formula	symmetry	case	method	lowest Γ-point phonon frequency excluding acoustic modes (imaginary reported as negative) [cm⁻¹]
CoNi3	No. 166	+1.6% biaxial strain in the (0001) plane	EAM (force field)	57.40